At the TM level, HfZrB4 (No. 191) (on the lattice of HfTaB4) shows a density of states within about 0.2 eV of the Fermi level of 0.093 states/eV per atom.